Simulation summary

r2SCAN gives CmNi2 (Fd-3m) (remark: not the ground state) an electronic density of states near the Fermi level (within about 0.2 eV) of 0.423 states/eV per atom, a degree of spin polarisation around E_F of -2.22 %, a G_H of 46.73 GPa, a Young's modulus (Voigt–Reuss–Hill average) of 125.0 GPa, an elastic constant C11 of 177.9 GPa and an elastic constant C12 of 103.9 GPa. WC predicts that Li2IrSb (F-43m, No. 216) has a lowest Γ-point phonon frequency excluding acoustic modes (imaginary reported as negative) of 145.8 cm⁻¹. BLYP gives antifluorite dimagnesium carbide a volume of 13.7 Å^3/atom. PBE0-1/3 gives BaSr2Ti3O9 (P4/mmm, No. 123) a theoretical minimum vertical band gap of 5.068 eV. r2SCAN gives NiAu2CuSn2 (Immm) (+2.25% uniaxial strain along [001], other dimensions held) an average nearest-neighbor distance of 2.702 Å, a smallest first-neighbour distance of nickel of 2.740 Å and a d_max from Ni to its first coordination shell of 2.884 Å. r2SCAN gives SrMg3SnN4 (Cm, No. 8) ((001) plane strained biaxially by +2.25%, remaining dimensions unchanged) (remark: without LO-TO splitting) a top zone-centre optical mode of 687 cm⁻¹. PBEsol predicts that Ba2SeH2 (P-3m1) (at 8 GPa) has a volume of 22.2 Å^3/atom. r2SCAN gives ScZr3Ga2 (P-4m2) an electronic density of states near the Fermi level (within about 0.2 eV) of 0.723 states/eV per atom, a ħω_p (directional average) of 3.190 eV, an intraband plasma energy for polarisation parallel to the basal plane of 3.453 eV, a c-axis Drude plasma frequency of 2.587 eV, a ρ_0λ averaged over transport directions of 18.20 10⁻¹⁶ Ω m² and a (ρλ)_ab of 15.38 10⁻¹⁶ Ω m². PET-OMat-S (machine-learned potential) gives MnOsAl (P4/nmm) (+2% uniaxial strain along [100]) (remark: without LO-TO splitting) a top zone-centre optical mode of 362 cm⁻¹. N12 gives Ti6InSn (Pm-3, No. 200) (remark: without LO-TO splitting) a top zone-centre optical mode of 285 cm⁻¹. PBEsol gives Mg2HfO4 (Fd-3m, No. 227) (at p = 16 GPa) a lowest Γ-point phonon frequency excluding acoustic modes (imaginary reported as negative) of 132.2 cm⁻¹, a lattice thermal conductivity at 300 K, averaged over x, y and z of 22.22 W/(m K) and a lattice thermal conductivity (κ_xx + κ_yy + κ_zz)/3 at 300 K with one isotope per element of 22.67 W/(m K). r2SCAN+SOC predicts that In2Ga4As3Sb3 (P3m1, No. 156) (remark: doubtful: it includes the strain energy of another functional's geometry) has a heat of formation of -0.31 eV atom⁻¹. r2SCAN predicts that LaTeF (P4/nmm, No. 129) has a volume of 23.6 Å^3/atom. PBEsol predicts that titanium(II) sulfide (TiS) (Cmcm, No. 63) has a heat of formation of -1.61 eV atom⁻¹. When TiS (P63/mmc) is measured, the formation enthalpy is -63.4 kcal/mol, or -1.37 eV/atom (298 K). PBEsol gives Y6In2GaP3 (C2/m, No. 12) ((010) plane strained biaxially by +1%, remaining dimensions unchanged) (remark: without LO-TO splitting) a top zone-centre optical mode of 308 cm⁻¹. PBEsol gives InAl2P3 (Imm2) a volume of 21.9 Å^3/atom.